DFT results

## bcc vanadium metal (110), slab thickness = 8.5 Å
DFT-PBE results
surface energy: 2.36 J/m²
experimental value: V (bcc, Im-3m): mean surface energy = 2.5 J/m²

## zinc blende gallium monophosphide (110) [F$\bar{4}$3m, cubic], slab thickness = 11.7 Å
r2SCAN+rVV10 results
surface energy: 1.06 J/m²
experimental value: surface energy = 1.9 J/m² (zinc-blende, (110) face)

## Ge2 N4 Sn1 (010) [P2$_1$/m, monoclinic], slab thickness = 6.4 Å
SevenNet-l3i5 (machine-learned potential) results
surface energy: 1.59 J/m²

## Co1 Cu3 (001) [Cmcm, orthorhombic], slab thickness = 5.3 Å
DFT-PBEsol results
surface energy: 2.13 J/m²

## L12 LaPd$_3$ (111) [Pm$\bar{3}$m, cubic], slab thickness = 9.8 Å
DFT-PBE results
surface energy: 1.08 J/m²

## HInO2 [Pmn21], (100) surface, 9.9 Å film
DFT-r2SCAN results
remark: doubtful: it includes the strain energy of another functional's geometry
surface energy: 1.37 J/m²

## Cd2 Mg1 S4 Zn1 (11$\bar{2}$0) [P3m1, trigonal], slab thickness = 4.0 Å
PW91 results
remark: doubtful: it includes the strain energy of another functional's geometry
surface energy: 0.36 J/m²

## Se4 Sn1 Zr1 (110) [Imma, orthorhombic], slab thickness = 5.4 Å
DFT-PBE results
surface energy: 0.22 J/m²

## ordered Hf$_{0.5}$Zr$_{0.5}$O$_2$ (010) [Cmmm, orthorhombic], slab thickness = 3.5 Å
DFT-PBEsol results
surface energy: 2.08 J/m²

## Hg2 Mg1 Te3 (100) [I$\bar{4}$m2, tetragonal], slab thickness = 6.9 Å
MACE-MPA-0 (machine-learned potential) results
surface energy: 0.16 J/m²

## In3P2Sb [I-4m2], (100) surface, 6.6 Å film
r2SCAN+D3(BJ) results
remark: doubtful: it includes the strain energy of another functional's geometry
surface energy: 0.72 J/m²

## CaF2 [Pnma], (010) surface, 3.6 Å film
PET-MAD-S 1.6 (machine-learned potential) results
surface energy: 0.46 J/m²
experimental value: CaF2 (Fm-3m): surface energy = 0.45 J/m² (experimental)

## L11 NiCu (11$\bar{2}$0) [R$\bar{3}$m, rhombohedral], slab thickness = 7.4 Å
optB86b-vdW results
remark: doubtful: it includes the strain energy of another functional's geometry
surface energy: 2.36 J/m²

## ordered MgS$_{0.5}$Te$_{0.5}$ (010) [Cm, monoclinic], slab thickness = 6.5 Å
PW91 results
remark: doubtful: it includes the strain energy of another functional's geometry
surface energy: 0.41 J/m²

## beta-trisilicon tetranitride (0001) [P6$_3$/m, hexagonal], slab thickness = 4.4 Å
SCAN results
remark: doubtful: it includes the strain energy of another functional's geometry
surface energy: 3.21 J/m²
experimental value: Si3N4 (phase not stated): mean surface energy = 1.8 J/m² (clean powder surface)

## MgCu [P4mm], (110) surface, 4.4 Å film
DFT-r2SCAN results
remark: doubtful: it includes the strain energy of another functional's geometry
surface energy: 0.99 J/m²